Simulation summary

* Ir(111) (clean surface), ordered monolayer of the phosphonic acid C11H23O3P (R-PO(OH)2 → RPO3H* + ½ H2, R = undec-10-enyl), molecular coverage 3.93 nm⁻², 1 per periodic cell: rev-vdW-DF2 (remark: not checked against measurements) surface work function prior to functionalisation 5.78 eV